DFT results

Crystal, Case, Functional, Remark, Result
one extra H2O molecule (intact or dissociated into two OH groups) in amorphous In-Ga-Zn-O (In:Ga:Zn = 1:2:1), "at a site beside a void where it rests at charge 0 as two hydroxyls, with O bonded to Ga at 1.88 Å, In at 2.18 Å, and O bonded to Ga at 1.90 Å, In at 2.33 Å, Fermi level at the conduction band minimum, against water vapour", HISS, "a learned potential made the glass; not checked against measurements, and a related check on crystals missed; without dispersion; one site in one model", "E_form, charge state 0 -1.36 eV"
adsorbed CH3N(CH2)CH2 on Pt(111), -, rev-vdW-DF2, this method missed its lab check, "formation energy relative to CH4(g), NH3(g) and H2(g) 1.81 eV"
CH3C bound to the Si-terminated (210) face of TiSi (unit cell with b < c < a), -, optB88-vdW//rev-vdW-DF2, the same calculation in rev-vdW-DF2 missed its lab check, formation energy ΔEf with respect to gaseous CH4 and H2 1.66 eV
fluorine substituting for oxygen in amorphous indium gallium oxide with In:Ga = 2:1, "EF at CBM, vs. ½F2 and ½O2, original O-site coordination: 1 Ga (1.90 Å) + 3 In (2.14, 2.20, 2.43 Å)", DD-PBE0, a learned potential made the glass; not checked against measurements; one site in one model, "E_form, charge state +1 -0.94 eV"
CH3NC(CH3)NC adsorbed on Ir(111), -, r2SCAN+rVV10//rev-vdW-DF2, the same calculation in rev-vdW-DF2 missed its lab check, "formation energy relative to CH4(g), NH3(g) and H2(g) 4.29 eV"
star-C4 adsorbed on Al-terminated γ-TiAl(110), star-C4: three bare carbon atoms around a fourth, RPBE//rev-vdW-DF2, the same calculation in rev-vdW-DF2 missed its lab check, formation energy ΔEf with respect to gaseous CH4 and H2 6.73 eV
adsorbed CHCN on Mo(110), -, RPBE//rev-vdW-DF2, the same calculation in rev-vdW-DF2 missed its lab check, "formation energy relative to CH4(g), NH3(g) and H2(g) 2.64 eV"
oxygen vacancy near the Al2O3/Al0.25Ga0.75N(0001) interface, "4.8 Å from the Ga-face Al0.25Ga0.75N (0001) interface (interface 1) into the amorphous Al2O3, bonded to 3 Al, EF at the Al0.25Ga0.75N VBM, O2-molecule reservoir", HSE06, one site in one model; a nearby site is lower; a lower state of another sort isn't counted; not converged with the cell's size; a lower structure may be missing; not checked against measurements, E_form(q = +2) 1.45 eV
a-In-Ga-Zn-O (In:Ga:Zn = 1:1:4) containing an F_i defect, "at a site where it rests at charge -1 as a fluoride ion, with F bonded to Zn at 2.24 Å, In at 2.28 Å, In at 2.32 Å, In at 2.59 Å, Fermi level at the conduction band minimum, against ½F2", HSE06 (relaxed in HSE06), a learned potential made the glass; not checked against measurements; one site in one model, "E_form, charge state -1 -3.02 eV"
adsorbed CCCHO on Rh(211), -, r2SCAN+rVV10//rev-vdW-DF2, the same calculation in rev-vdW-DF2 missed its lab check; the slab's lower magnetic state isn't used, "formation energy relative to CH4(g), H2O(g) and H2(g) 3.94 eV"
O atom adsorbed on Ru(10-15) at an O precoverage of 14.8 nm⁻², surface cell area 1.35 nm², optB88-vdW//rev-vdW-DF2, "the same calculation in rev-vdW-DF2 missed its lab check on clean surfaces; the layer rearranges into a higher form than its reference, and a lower one may exist; the search may have missed a lower arrangement of the layer", formation energy ΔEf with respect to gaseous H2O and H2 1.60 eV; shift in adsorption energy vs. the clean surface (positive if weaker) 2.43 eV
AlFI adsorbed on Al-terminated Al3Ta(110), -, r2SCAN+rVV10//rev-vdW-DF2, the same calculation in rev-vdW-DF2 missed its lab check, "reaction energy to form it from solid aluminum and gaseous HF, HI and H2 -3.63 eV"